DFT results

Within r2SCAN+rVV10, rhombohedral Pb2AsS (R-3m) is found to have a shear modulus of 14 GPa and a Young's modulus of 38 GPa. trigonal yttrium carbide Y3C2 (P-3m1) was studied in r2SCAN+D4, where its shear modulus equals 30 GPa and its Young's modulus equals 76 GPa. tetragonal Tl-Bi compound TlBi (P4/mmm) was studied in r2SCAN+rVV10, where its shear modulus equals 15 GPa and its Young's modulus equals 39 GPa. Within r2SCAN+rVV10, MnGa2GeN4 (I-42m) is found to have a shear modulus of 92 GPa and a Young's modulus of 236 GPa.